First-principles data

Compound; System; Functional; Remark; Result
H3PO4-promoted hydrolytic cleavage of the Si(OH)2-NH bond (Si–N) in cyclic Si(OH)2NH(SiH2NH)2 (a cluster model for silicon nitride) in water; with 3 extra explicit water molecules and 1 M etchant, via an associative route; ωB97M-V/SMD//B3LYP-D4; this method missed its lab check; "G(TS4) − G(separated reactants) for Si-N cleavage at 25 °C 31.8 kJ mol⁻¹; Gibbs free energy of the product complex relative to the separated reactants at 25 °C -28.2 kJ mol⁻¹"
splitting of YCl2(H2O)-OY(OH)2(H2O) (Y2O3 model cluster) at the Y–O bond by H2O2 (its O–O bond remaining unbroken) under aqueous conditions; with 3 extra explicit water molecules and 1 M etchant, route where the new group first attaches to the metal; PBE0-D3(BJ)/SMD//B3LYP-D4; "this method missed its lab check; includes the metal's uptake of water; the metal may hold too few waters; forms with a further bridge, which can be much lower, were left out"; "G(TS4) − G(separated reactants) for Y-O cleavage at 25 °C -44.9 kJ mol⁻¹; Gibbs free energy of the product complex relative to the separated reactants at 25 °C -60.2 kJ mol⁻¹"
H3PO4-induced Si–O bond scission of the SiF3-OB(OH)3⁻ anion, a cluster model for borosilicate glass, in water; with 3 extra explicit water molecules and 1 M etchant, via an associative route; PBE0-D3(BJ)/SMD//B3LYP-D4; "this method missed its lab check; in ωB97M-V/SMD it lies below a neighboring minimum, so is no barrier from that side"; G_rel of the 4th TS (2 hydrogen transfers, 25 °C, zero at separated reactants) 7.6 kJ mol⁻¹
Si-N bond breaking by acid hydrolysis (H3O⁺ in water, Si3N4 cluster model Si(NHSiH3)(OH)2-NHSiH3); with 3 extra explicit water molecules and 1 M etchant, via an associative route; ωB97M-V/SMD//B3LYP-D4; "this method missed its lab check; no saddle was found, so a constrained structure stands in for it"; G(TS4) − G(separated reactants) for Si-N cleavage at 25 °C 11.8 kJ mol⁻¹
Ta–O bond cleavage in TaO(OH)2-OTaO(OH)2 (Ta2O5 cluster model) by two HF molecules in aqueous solution; 3 extra explicit H2O, [preassociated etchant] = 1 M, via initial coordination of the entering group to the metal; LC-ωPBE-D3(BJ)/SMD//B3LYP-D4; "this method missed its lab check; includes the metal's uptake of water; the metal may hold too few waters; forms with a further bridge, which can be much lower, were left out"; "G_rel of the 4th TS (2 hydrogen transfers, 25 °C, zero at separated reactants) -101.2 kJ mol⁻¹; Gibbs energy of the fourth intermediate relative to the separated reactants (with the bond whole and a new group other than water on the metal, 25 °C) -152.2 kJ/mol; Gibbs energy at 25 °C of transition state 5 (2 hydrogen transfers) with respect to the infinitely separated reactants -103.7 kJ mol⁻¹; Gibbs energy of the fifth intermediate relative to the separated reactants (with the bond whole and a new group other than water on the metal, 25 °C) -108.6 kJ/mol; Gibbs free energy of the product complex relative to the separated reactants at 25 °C -144.3 kJ mol⁻¹"
the aqueous oxidation of the Si-Sn bond of SiF3-SnH3 (a cluster model of SiGeSn) by HO2⁻; 3 further explicit waters, etchant at 1 mol/L, multistep oxidation; ωB97M-V/C-PCM//B3LYP-D4; "this method missed its lab check; in ωB97M-V/SMD it lies below a neighboring minimum, so is no barrier from that side"; Gibbs free energy of the fourth transition state (H transfer) relative to the separated reactants at 25 °C -69.5 kJ mol⁻¹
the aqueous cleavage of the Ge-O bond of Ge(OH)3-OSi(OH)3 (a cluster model of SiGe's oxide) by water; 3 further explicit waters, in pure water, associative path; PBE0-D3(BJ)/SMD//B3LYP-D4; "this method missed its lab check; the vibrations don't confirm a saddle"; G(TS4) − G(separated reactants) for Ge-O cleavage at 25 °C 39.2 kJ mol⁻¹
the aqueous cleavage of the Si-N bond of Si(NH2)F2-NH2 (a cluster model of silicon nitride) by acid hydrolysis with H3O⁺; 3 further explicit waters, etchant at 1 mol/L, associative path; DLPNO-CCSD(T)/CBS//B3LYP-D4 plus ωB97M-V/SMD solvation; this method missed its lab check; "ΔG(TS4) vs. separated reactants (Si-O formation, 25 °C) -48.8 kJ mol⁻¹; Gibbs free energy at 25 °C of adduct intermediate Int5 referenced to the infinitely separated reactants -74.4 kJ mol⁻¹; Gibbs energy of the fifth transition state relative to the separated reactants (Si-N breaks and H transfer, 25 °C) -12.9 kJ/mol; Gibbs free energy of the product complex relative to the separated reactants at 25 °C -113.7 kJ mol⁻¹"
aqueous cleavage of the Si-O bond of Si(CH(CH3)2)(OH)2-OSiH3 (a cluster model of a low-k film or a silane's monolayer) by HF with H3O⁺; associative mechanism, 3 additional explicit waters, preformed etchant complex at 1 mol/L; PBE0-D3(BJ)/SMD//B3LYP-D4; "this method missed its lab check; in ωB97M-V/SMD it lies below a neighboring minimum, so is no barrier from that side"; G(TS4) − G(separated reactants) for Si-O cleavage at 25 °C 49.5 kJ mol⁻¹
the aqueous cleavage of the Si-O bond of SiF3-OGe(OH)3 (a cluster model of SiGe's oxide) by F⁻; 3 further explicit waters, etchant at 1 mol/L, associative path; r2SCAN-D4/SMD//B3LYP-D4; this method missed its lab check; "G(TS4) − G(separated reactants) for Si-O cleavage at 25 °C -18.3 kJ mol⁻¹; Gibbs free energy of the product complex relative to the separated reactants at 25 °C -37.3 kJ mol⁻¹"
OH⁻-induced Ge–O bond breaking in the oxidized-SiGe model compound GeF3-OSiH3 in water; with 3 extra explicit water molecules and 1 M etchant, via an associative route; r2SCAN-D4/SMD//B3LYP-D4; this method missed its lab check; "G(TS4) − G(separated reactants) for Ge-O cleavage at 25 °C -99.4 kJ mol⁻¹; Gibbs free energy of the product complex relative to the separated reactants at 25 °C -115.7 kJ mol⁻¹"
Si nitride Si-N bond cleavage by HF2⁻ (Si(NHSiH3)2(NH2)-NHSiH3 cluster, aqueous phase); with 3 extra explicit water molecules and 1 M etchant, via an associative route; LC-ωPBE-D3(BJ)/SMD//B3LYP-D4; this method missed its lab check; "G(TS4) − G(separated reactants) for Si-N cleavage at 25 °C 23.7 kJ mol⁻¹; Gibbs free energy of the product complex relative to the separated reactants at 25 °C -30.1 kJ mol⁻¹"